Compound; Symmetry; Case; Method; Remark; net spin moment [Bohr magnetons per atom]
NiPd2Co2; R3m; -; PBEsol; -; 0.92
ZnAgCr4Te4Se4; Imm2; -; r2SCAN+rVV10; -; 0.82
FeSbO4; Cmmm; -; HSE06; -; 0.83
Ni3Co4Fe; R3m; (11-20) facet, 4.9 Å thick; GAM; -; 1.54
InZnMoF6; P312; -; HSE06; -; 0.33
Fe2Co2Pd; -; (101) film, about 11 Å thick (on the ordered crystal's own axes), with Mn for the outermost Co; PBEsol; -; 2.05
hexagonal VCsCl3; P6_3/mmc; (11-20) facet, 7.2 Å thick; HSE06; not the ground state; 0.60
Fe5Sb2As2; Imm2; -; HSE06; -; 1.53